Simulation summary

compound & case & theory & remark & result \\
\hline
clean Ta(110) & surface Ta atom (bonded to 10 Ta, and to C and O of the adsorbate; level with the adsorbate-free surface's top heavy atom; one of 4 alike) beside the adsorbed product of the step Ru(dmbd)(CO)3 → Ru(dmbd)(CO)2* + CO* (dmbd = 2,3-dimethylbutadiene), θ = 0.81 nm⁻² & PBEsol ΔSCF on r2SCAN+rVV10 geometries & its lab check passed, but had no case like this; the product may have lower forms & Ta 4f7/2 core-level binding energy (CLBE, Fermi-level reference, aligned to one measured peak) 22.19 eV; binding energy offset of the tantalum 4f7/2 photoemission peak from the substrate's own peak 0.62 eV \\
distorted cubic TaN(100) without adsorbates & surface Ta atom (bonded to 5 N, and to O of the adsorbate; 0.6 Å below the adsorbate-free surface's top heavy atom) beside intact adsorbed SiMe3(OMe), θ = 0.65 nm⁻² & r2SCAN ΔSCF on r2SCAN+rVV10 geometries & its lab check passed, but had no case like this; the thin slab distorts; the surface is metastable, as it has a lower form; the slab is probably too thin, so it may be 0.4 eV off; its calibration, in a metal, may not carry over; at best metastable, as a reacted form is lower & Ta 4f7/2 core-level binding energy (CLBE, Fermi-level reference, aligned to one measured peak) 24.05 eV \\